Simulation summary

1. NbNi$_3$ (space group R$\bar{3}$m): PBEsol (remark: without LO-TO splitting) highest-frequency Γ mode without LO–TO splitting 272 1/cm
2. CoGa$_2$ (space group Fddd): PBEsol (remark: without LO-TO splitting) highest-frequency Γ mode without LO–TO splitting 333 1/cm
3. HfPtSi (space group P21/m): PBEsol (remark: without LO-TO splitting) highest-frequency Γ mode without LO–TO splitting 394 1/cm
4. Ti$_6$WIr$_5$ (space group Cmmm): PET-OMat-S (machine-learned potential) (remark: without LO-TO splitting) highest-frequency Γ mode without LO–TO splitting 321 1/cm